Calculated properties

compound, system, method, remark, result
Si(100)-(2×1) surface with every surface dimer terminated by one H per atom, "etch step (*Ge)(*Si)(*SiH)SiF + HF(g) + H2O(g) → (*Si)(*SiH)SiF2 + *GeH + H2O(g) (HF breaking the Si-Ge back bond, with H2O as the proton's relay; Ge in place of one of the site's Si neighbours), 1.18 nm² slab cell", ωB97M-V//r2SCAN+rVV10, r2SCAN+rVV10 missed its lab check on barriers; a higher saddle may lie on the way; the saddle covers only a later part of the step, intrinsic activation energy (relative to the adsorbed reactant) 1.28 eV; saddle-point energy relative to the separated reactants 0.42 eV
a-Al2O3 (7.2 OH/nm²), "reaction C2H3O2* + H2O → AcOH + OH* at a full inhibitor layer of acetic acid (bound by AcOH + OH* → C2H3O2* + H2O; 5.4 per nm²), in-plane cell area 1.11 nm²", optB88-vdW//r2SCAN+rVV10, r2SCAN+rVV10 missed its lab check on layers' densities and losses; one patch of a glass that a learned potential made; the slab has a lower form, reaction energy from the separated reactants to the adsorbed products 0.38 eV; reaction energy from the separated reactants to the separated products 1.13 eV; desorption energy of the gaseous by-product 0.74 eV
a-InGaZnO4 at a low density of 5.53 g/cm³, "O atom (bonded to 1 In, 1 Ga and 1 Zn; 2.50 Å from the defect) at an O vacancy holding two H (charge +2; as one H on metal and a hydroxyl; the missing O was bonded to 1 In and 2 Ga; nearest metals Ga at 1.7 Å, In at 2.2 Å, Ga at 2.5 Å, Zn at 3.0 Å and Ga at 3.5 Å)", HSE06 on r2SCAN geometries, such values missed their lab check; a learned potential made the glass, ¹⁷O QCC (C_Q) 5.82 MHz
NH3 adsorbed on bare TaC(100), "coverage 0.78 per nm², intact", vdW-DF2, -, shortest bond length between an N atom of the adsorbate and an Ta atom of the surface 2.40 Å
gas-phase reaction e + TaOF2 → TaF2 + O⁺ + 2e, -, r2SCAN-D4//ωB97X-D3(BJ), not checked against measurements; a ground state's spin is unsure, "Eth (thermochemical, 0 K) 21.82 eV"
bare (-111) surface of monoclinic ZrO2, "etch step *OH + *OH → *O + H2O(g) (H2O forming from OH and a neighbouring OH; once the site has reacted with 2 HBr), 1.33 nm² slab cell", HSE06-D3(BJ)//r2SCAN+rVV10, not checked against measurements; other bonds change too; the initial surface may have a lower form, "ΔE to separated products, best site found 1.40 eV"
a-SiO2 (4.1 OH/nm²), "surface Si atom (bonded to 3 O, and to Si of the adsorbate; 3.3 Å below the adsorbate-free surface's top heavy atom) beside reacted SiCl2 (inserted into a surface Si-O bond), at a coverage of 0.69/nm²", r2SCAN on r2SCAN+rVV10 geometries, "one small patch, and a learned potential made the glass; the surface is metastable, as it has a lower form; other products may be lower", "Bader charge on Si in the ground state 2.59 e; Q_Bader of Si (final state, incl. core-hole charge) 2.25 e"
"TiCl4(ads) → TiCl3(ads) + Cl(ads) on TiSi2(111) (C54 phase, Si termination, Ti precoverage 17.6 nm⁻²)", slab cell with a surface area of 1.36 nm², RPBE//rev-vdW-DF2, it may split as it lands; the program warned about an electronic state, Ea from the adsorbed reactant 0.05 eV